DFT results

half-Heusler NiTiSi was studied in DFT (PBE), where its mean electron mass equals 0.89 m_e.

The (110) face of PtF4 (platinum fluoride) (Fdd2) (6.8 Å slab) was studied in DFT (PBE), where its mean distance to the nearest neighbour equals 1.919 Å, its distance between the film's outermost nuclei equals 6.094 Å and its shortest distance between two atoms equals 1.870 Å.

Within DFT (r2SCAN), an ultrathin sheet of HfTaSe4 (hafnium tantalum selenide) is found to have a work function of 4.90 eV.

Within DFT (PBEsol), a slab cut parallel to the (110) plane of W (ca. 13 Å thick, outermost tungsten exchanged for cobalt) is found to have a work function of 4.34 eV.

Within DFT (PBEsol), MnP-type PdGe (010) (5.4 Å slab) is found to have a density of states within about 0.4 eV of the Fermi level of 0.449 states/eV per atom.

Substitutional Zn on the Ni site (site 1 of 2) in InSbNi2O6 (R3) (Zn doping level: 25%) was studied in DFT (PBE) (remark: not the ground state), where its lattice constant a equals 5.309 Å, its lattice constant c equals 14.19 Å, its mean distance from the doped site to its 6 nearest neighbours equals 2.153 Å and its change in volume per atom equals 0.881 %.

Within DFT (PBE), a neutral Si-site vacancy (next to 3 Hf, 9 Si, 1 Ti and 1 W) in Hf2TiWSi8 (hafnium titanium tungsten silicide) (C222) (24-site supercell) is found to have a density of states within about 0.4 eV of the Fermi level of 0.369 states/eV per atom.

B1 LiCl (001) (10.3 Å slab) was studied in PW91, where its calculated band gap equals 5.88 eV. In experiments on bulk LiCl (Fm-3m), the band gap is 9.5 eV (approximate, exciton absorption not clearly separated, optical absorption).

Substitutional O on the N site in BAlN2 (P-4m2) ((001) biaxial strain ε_∥ = -1% (ordered-cell indexing), 25% O) was studied in DFT (PBEsol), where its lattice constant c equals 4.218 Å, its mean distance from the doped site to its 4 nearest neighbours equals 1.894 Å and its change in volume per atom equals 1.191 %.

Within revPBE+D3(BJ), C (110) (Fd-3m) (d_slab = 10.1 Å, hydrogen termination) is found to have an electron affinity of 0.94 eV.

Within non-SCC DFTB+LJ (tight binding), w-BN (11-20) (8.9 Å slab) is found to have a calculated band gap of 4.48 eV. Experiment gives bulk BN (phase not stated) a band gap of 6.4 eV (300 K, indirect).

Cd4SSe3 (010) (Cm) (4.3 Å slab) was studied in revPBE+D3(BJ), where its ionization energy equals 5.80 eV.

Within DFT (PBE), WC-type NbN (11-20) (5.9 Å slab) (remark: doubtful: it includes the strain energy of another functional's geometry) is found to have a surface energy of 2.85 J/m2.

The (110) face of SnS2 (tin sulfide) (I-42d) (6.5 Å slab) was studied in DFT (PBE), where its surface energy equals 0.49 J/m2.

InGaS3 (indium gallium sulfide) (Cc) was studied in PBE+D3(BJ), where its mean electron mass equals 0.24 m_e.

Within hybrid DFT (HSE06), the (110) surface of diamond cubic Si (Fd-3m) (17.4 Å film, hydrogen-capped) is found to have an electron affinity of 3.54 eV.